Computed values

CsKH₂F₄ (I422, no. 97); SCAN (remark: doubtful: the cell and its end members may not have kept one structure); energy of mixing from KHF2 and CsHF2 in the I4/mcm structure: 32.34 meV/atom
HfTiN (Pmn21); PET-OMat-S (machine-learned potential); shear modulus (Hill average): 106.6 GPa; Young's modulus (Hill average): 269.0 GPa; Poisson's ratio (Hill average): 0.262; longitudinal speed of sound in a polycrystal: 5.898 km/s; transverse speed of sound in a polycrystal: 3.351 km/s; elastic Debye temperature: 460.0 K
tantalum nitride (TaN) (P6₃/mmc, no. 194); r2SCAN meta-GGA; density of states within about 0.2 eV of the Fermi level: 0.143 states/eV per atom
Lu (P6₃/mmc, no. 194), under uniaxial strain of +2% in the [0001] direction, other dimensions fixed; DFT (PBEsol); resistivity times mean free path, ρλ (in the basal plane): 13.46 10⁻¹⁶ Ω m²; resistivity times mean free path, ρλ (along c): 5.932 10⁻¹⁶ Ω m²; energy relative to the unstrained cell: 3.712 meV/atom; uniaxial stress, positive in tension: 1.930 GPa
LiF (Fm-3m), -1% biaxial strain in the (111) plane; mBJ; computed smallest direct gap: 12.80 eV; vs experimental value: unstrained LiF (Fm-3m): band gap = 13.6 eV (direct, at zone centre)
NaTl-type LiAl; r2SCAN meta-GGA; volume: 16.0 Å³ per atom
VFeBi intermetallic (F4̄3m, no. 216); DFT (PBEsol) (remark: doubtful); static dielectric constant: 64.8
fluorite-type ScH2 (Fm-3m); DFT (PBEsol); elastic constant C44: 83.12 GPa; Drude plasma energy (mean over directions): 4.792 eV; resistivity times mean free path, ρλ (mean over directions): 12.38 10⁻¹⁶ Ω m²; Poisson's ratio (Hill average): 0.222; longitudinal speed of sound in a polycrystal: 8.146 km/s; transverse speed of sound in a polycrystal: 4.870 km/s